Computed values

Calculations on InAlPSb (P3m1) with hybrid DFT (HSE06) yield a calculated band gap of 0.6 eV.
With DFT (PBEsol), we obtain for HfZr2TiO8 (Pm) (-2.25% biaxial strain in the (100) plane, other dimensions held) (remark: doubtful) a hole effective mass (harmonic mean over directions) of 1.496 m₀.
Calculations on ScAl₃O₆ (R3) (+3.6% strain along [0001], no Poisson relaxation) with MACE-MPA-0 (machine-learned potential) (remark: without LO-TO splitting) yield a maximum zone-center phonon frequency (no LO-TO splitting) of 668 1/cm.
With hybrid DFT (HSE06), we obtain for Li₂ScAsS₄ (C2/m) a calculated smallest direct gap of 2.581 eV.
With DFT (PBEsol), we obtain for TaC (P-62m) a calculated band gap of 0.0 eV.
With DFT (PBE), we obtain for pyrochlore La₂Hf₂O₇ (Fd3̄m) a calculated band gap of 4.6 eV. Experimentally, La2Hf2O7 (pyrochlore, Fd-3m) has an optical gap of 5.55 eV (film, indirect, annealed at 950 C, transmittance Tauc plot).
Calculations on hcp Pt (P6₃/mmc) with DFT (PBEsol) yield a DOS within ~0.2 eV of EF of 1.842 states/eV per atom and an average vF of 3.840 10⁵ m/s.
Calculations on RuWCN (P6̄m2) (external pressure of 3 GPa) with DFT (PBEsol) yield a DOS within ~0.2 eV of EF of 0.643 states/eV per atom.
With PET-OMat-S (machine-learned potential), we obtain for SnGe (P3m1) (+2.4% biaxial strain in (0001), no Poisson relaxation) an E_strain of 11.03 meV atom⁻¹ and a mean in-plane stress (negative in compression) of 2.299 GPa.
Calculations on InAlO3 (R-3c) with DFT (PBE) yield a formation energy of -2.2 eV/atom.
Calculations on Cs4ClBr3 (Cmmm) with PET-MAD-S 1.6 (machine-learned potential) yield a V/N of 39 A^3/atom.
With PET-OMat-S (machine-learned potential), we obtain for Fe2Co3Ni3 (Pmmm) a minimum optical phonon frequency ω_min at the Γ point (imaginary modes negative) of 154.6 1/cm.